* amorphous SiO2 capped with amorphous ZrO2, mean line of the regular Si atoms inside the amorphous SiO2 in a stack: PBEsol ΔSCF on HSE06 geometries (remark: one small model of the interface) Si 2p BE vs. amorphous ZrO2 VBM (calibrated to one measured line) 100.92 eV
* amorphous SiO2 between Mo(110) electrodes with 1.8 more O per nm², Si atom (bonded to 3 O at 1.66 to 1.67 Å and 1 Mo at 2.62 Å; 2.1 Å into the amorphous SiO2 from the electrode's outer plane) in a stack: r2SCAN ΔSCF (remark: atoms' shifts narrowly missed their lab check; one small model of the interface; the stack has a lower, rebuilt form; the oxide's binding energies are probably too high) Si 2p CEBE (zero at EF, scale calibrated to one measured line) 101.57 eV
* SiO2 on fully relaxed (001) Si0.75Ge0.25, mean line of the regular Si atoms inside the Si0.75Ge0.25 in a stack: r2SCAN ΔSCF on HSE06 geometries (remark: one small model of the interface; the alloy is an ordered stand-in) Si 2p core-level energy below the Si0.75Ge0.25 valence band maximum, with one-point calibration to experiment 99.51 eV
* 4H-SiC with SiO2 films on its polar faces, mean line of the regular Si atoms inside the 4H-SiC in a stack: HSE06 ΔSCF (remark: one small model of the interface) Si 2p BE (vs. 4H-SiC VBM, calibrated to one measured line) 99.22 eV
* TiN(001)/amorphous SiO2/TiN(001) with an excess of 1.7 O atoms nm⁻², Si atom (bonded to 1 H at 1.58 Å, 4 O at 1.71 to 1.89 Å and 1 N at 1.94 Å; bonded to the added H; 2.1 Å into the amorphous SiO2 from the electrode's outer plane) at interstitial H (2.0 Å into the amorphous SiO2 from the electrode's outer plane) in a stack: r2SCAN ΔSCF (remark: atoms' shifts narrowly missed their lab check; one small model of the interface; the oxide's binding energies are probably too high) Si 2p CEBE (zero at EF, scale calibrated to one measured line) 102.94 eV
* amorphous SiO2 on β-Ga2O3(001), mean line of the regular Si atoms inside the amorphous SiO2 in a stack: PBEsol ΔSCF on HSE06 geometries (remark: one small model of the interface) core-level Si 2p binding energy (from the valence band maximum of β-Ga2O3, calibrated to one measured line) 100.57 eV
* pseudomorphic Ge on Si(001), mean line of the regular Si atoms inside the Si in a stack: r2SCAN ΔSCF on HSE06 geometries (remark: one small model of the interface) Si 2p peak position in binding energy (zero at the Ge VBM, one-point experimental calibration) 100.18 eV
* amorphous SiO2 sandwiched between W(110) electrodes with 1.8 additional O atoms/nm², Si atom (bonded to 2 O at 1.68 to 1.70 Å, 1 Si at 2.39 Å and 2 W at 2.52 to 2.74 Å; 2.0 Å into the amorphous SiO2 from the electrode's outer plane) in a stack: PBEsol ΔSCF on r2SCAN geometries (remark: atoms' shifts narrowly missed their lab check; one small model of the interface; the stack has a lower, rebuilt form; the oxide's binding energies are probably too high) Si 2p CEBE (zero at EF, scale calibrated to one measured line) 101.08 eV